According to GGA-PBEsol, Cs₇F₁₅Fe₄ (space group P2₁/c) has a maximum site-projected spin moment of 3.492 μ_B.
According to SevenNet-l3i5 (machine-learned potential), a neutral Te vacancy in KScSeTe (space group R3m) (28-atom cell, from the pure elements) has an E_form of 2.07 eV.
At the GGA-PBEsol level, C₄LiN₄Na₃ (space group Pm) shows a mean atomic volume of 24.0 Å³/atom.
According to HSE03, the Al₂Sc₃Zn₄ (001) surface (space group C2/m) (film 7.3 angstroms in thickness) has an electron work function of 3.86 eV.
According to GGA-PBEsol, a neutral Ga-on-Sb antisite (Ga_Sb) (site 2 of 2) in Al₃As₄Ga₃Sb₂ (space group Pmm2) (supercell of 24 atoms) (remark: doubtful) has a total spin moment m_s of the cell of 0.462 μ_B and a maximum site-projected spin moment of 0.065 μ_B.
At the HSE level, Co₃CrMg₂S₈ (space group R-3m) (remark: not the ground state) shows a computed largest energy gap near the Fermi level of 1.856 eV, a computed E_gap (HOMO-LUMO) of 1.856 eV and a maximum site-projected spin moment of 2.913 μ_B.
At the r²SCAN level, Na3LiTi4Ir4Sn4 (space group P-43m) shows a formation energy from the elements of -0.51 eV/atom.
At the SevenNet-0 (machine-learned potential) level, Pt2NiCuAl6 (space group Cm) shows a bulk modulus K of 123 GPa.
According to r2SCAN+SOC, the Cu₂LaSbSn (110) surface (space group P4/nmm) (film 8.8 angstroms in thickness) (remark: doubtful: it includes the strain energy of another functional's geometry) has an E_surf of 0.87 J m⁻².
At the r²SCAN level, the AsBaCaCdP (100) surface (space group Cmc2₁) (film 8.7 angstroms in thickness) shows an average nearest-neighbor distance of 2.770 Å, a distance between the top and bottom atomic planes of the slab of 6.719 Å and a smallest interatomic separation of 2.582 Å.
At the GGA-PBEsol level, a Sb-on-Ti substitution (Sb_Ti) in KLaO₆Ti₂ (space group P4/mmm) (1 out of 8) (remark: doubtful: two programs disagree under PBEsol) shows a substitutional energy of 6.10 eV.
At the vdW-DF3-opt2 level, the (100) surface of Ir3Zn (space group I4/mmm) (7.6 Å film) (remark: doubtful: it includes the strain energy of another functional's geometry) shows an E_surf of 2.75 J m⁻².
At the GGA-PBEsol level, the (010) surface of MgNi5P2 (space group Immm) (9.6 Å film) shows a computed bandgap of 0.00 eV.
According to MACE-MPA-0 (machine-learned potential), the As₂BaIrNi (100) surface (space group I-4m2) (film 10.0 angstroms in thickness) has an E_surf of 0.69 J m⁻².
According to LDA, the (010) surface of ZnTiN2 (space group Pna21) (16.2 Å film) has a computed minimum direct energy gap of 2.148 eV.
According to GGA-PBEsol, S₄V₃ (space group P6₃/m) has a density of states N(E) averaged over approximately E_F ± 0.4 eV of 0.569 states/eV per atom.
According to GGA-PBEsol, a neutral Co-on-Ni antisite (Co_Ni) (next to 6 Co, 2 Ni and 4 Ru) in Co₃Ni₂Ru₂ (space group Cm) (supercell of 28 atoms) has a density of states N(E) averaged over approximately E_F ± 0.4 eV of 1.440 states/eV per atom, a spin polarization near the Fermi level of -12.99 %, a total spin moment m_s of the cell of 15.65 μ_B and a maximum site-projected spin moment of 1.264 μ_B.
At the B1WC level, Br₆Li₂MnTl (space group P-1) shows a computed largest energy gap near the Fermi level of 1.627 eV and a maximum site-projected spin moment of 3.959 μ_B.
According to N12, a Br-on-Te substitution (Br_Te) (site 2 of 2) in PdTe₂ (space group Pnma) (1 out of 16) has a density of states N(E) averaged over approximately E_F ± 0.4 eV of 0.499 states/eV per atom.
According to r²SCAN, the FeNi₃Pt₄ (100) surface (space group I4/mmm) (film 7.6 angstroms in thickness) has an average nearest-neighbor distance of 2.575 Å, a distance between the top and bottom atomic planes of the slab of 5.729 Å and a smallest interatomic separation of 2.550 Å.
At the HISS level, a neutral native Sc interstitial (Scᵢ) in MgOSc₂Y (space group P4/mmm) (supercell of 30 atoms) shows a density of states N(E) averaged over approximately E_F ± 0.4 eV of 0.552 states/eV per atom.
At the r²SCAN level, antiperovskite CFe₃Zn shows a density of states N(E) averaged over approximately E_F ± 0.4 eV of 0.788 states/eV per atom, a spin polarization near the Fermi level of -58.52 % and a maximum site-projected spin moment of 2.387 μ_B.
According to r²SCAN, the AlCaPt (100) surface (space group P4/nmm) (film 10.5 angstroms in thickness) has an electron work function of 3.50 eV.
At the optB88-vdW level, PtRu₆ (space group R-3m) shows a density of states N(E) averaged over approximately E_F ± 0.2 eV of 1.121 states/eV per atom.